Simulation summary

Calculations on tetragonal (P42/nmc) Hf0.5Zr0.5O2 with Ti on 6.25% of the cation sites (clamped to the polar phase's (001) plane at -1% biaxial strain, in its own lowest orientation, one quasi-random Hf15Zr15Ti2O64 cell) with r2SCAN+rVV10 yield a mean Bader charge of Ti of 2.34 e, a mean Bader charge of Hf of 2.73 e, a mean Bader charge of Zr of 2.70 e and a mean Bader charge of O of -1.35 e.